Computed values

Compound	Space group	Case	Functional	Calculated bandgap [eV]
rhombohedral Nb₂PbO₆	R3, No. 146	-	HSE06@PBE	4.52
orthorhombic Cd₄S₂SeTe	Pmm2, No. 25	external pressure of 4.5 GPa	DFT (LDA)	0.00
CrGeTe₃	-	two-dimensional structure	DFT-PBEsol	0.19
monoclinic ordered WS₁.₅Se₀.₅	Cm, No. 8	-1% strain applied along the [010] axis	HSE06@PBE	1.35
orthorhombic CdPb₃SeTe₃	Pmmm, No. 47	-3.6% [010] uniaxial strain, lateral dimensions fixed	DFT-PBE	0.00
rhombohedral ordered Hf₀.₅Zr₀.₅Se₂	R3̄m, No. 166	external pressure of 6 GPa	HSE03	0.00
Cd5HgSe6	P-3m1	-	PBE+D3(BJ)	0.00
HfNb2TiSi8	Amm2	-	PW91	0.00